{"formula": "lithium iridium lead oxide (LiIrPb2O6)", "sg": "R3, rhombohedral", "case": "substitutional In impurity at the Pb site (site 2 of 2), 1-in-8 replacement", "xc": "HSE06", "substitution energy [eV]": -1.39}
{"formula": "Cd2SSe", "sg": "P-1, triclinic", "case": "neutral missing Cd atom (next to 2 S and 4 Se), 36-atom supercell, referenced to the pure elements", "xc": "PBEsol", "formation energy [eV]": 1.99}
{"formula": "Mg2SiO4", "sg": "I41/amd", "case": "Nb substituting for Mg, 1 in 8", "xc": "PET-OMat-S (machine-learned potential)", "substitution energy [eV]": 4.32}
{"formula": "CaGa2As2O7", "sg": "R32", "xc": "r2SCAN+D3(BJ)", "static dielectric constant": 10.5}